Simulation summary

WC in P213 by r²SCAN → density 15.33 g/cm³, mean distance to the nearest neighbour 2.202 Å, lattice constant a 4.394 Å, shortest distance from W to another atom 2.202 Å; vs measured: WC (hexagonal, P-6m2): density 15630 kg/m³
nickel trifluoride in No. 221 by GGA-PBEsol → density 3.820 g/cm³, mean distance to the nearest neighbour 1.846 Å, lattice constant a 3.691 Å, mean distance from the Ni site to its 6 nearest neighbours 1.846 Å
PrAgAl3 in No. 107 by GGA-PBEsol → density 5.467 g/cm³, mean distance to the nearest neighbour 2.653 Å, lattice constant a 4.256 Å, lattice constant c 11.06 Å, mean distance from the Pr site to its 16 nearest neighbours 3.377 Å
Ga3Al5N7Sb in No. 156 by r²SCAN → density 4.544 g/cm³, mean distance to the nearest neighbour 1.960 Å, lattice constant a 3.126 Å, lattice constant c 24.36 Å, mean distance from the Sb site to its 4 nearest neighbours 3.033 Å
molybdenum mononitride in No. 62 by r²SCAN → density 9.035 g/cm³, mean distance to the nearest neighbour 2.149 Å, lattice constant a 5.622 Å, lattice constant b 2.860 Å, lattice constant c 5.027 Å, shortest distance from Mo to another atom 2.149 Å; vs measured: MoN (hexagonal): density 9.2 g/cm³ (298 K)
Sb2Te2Se in Immm by r²SCAN → density 6.051 g/cm³, mean distance to the nearest neighbour 2.944 Å, lattice constant a 4.144 Å, lattice constant b 6.169 Å, lattice constant c 12.40 Å, mean distance from the Te site to its 4 nearest neighbours 3.052 Å
Ba2AgTl4Al3 in No. 115 by r²SCAN → density 7.721 g/cm³, mean distance to the nearest neighbour 2.993 Å, lattice constant a 4.889 Å, lattice constant c 11.53 Å, mean distance from the Tl site to its first shell of neighbours 2.858 Å
Mn2Ga2AlIn in No. 8 by GGA-PBEsol → density 6.513 g/cm³, mean distance to the nearest neighbour 2.497 Å, lattice constant a 10.73 Å, lattice constant b 8.612 Å, lattice constant c 8.637 Å, β of the conventional cell 90.00 °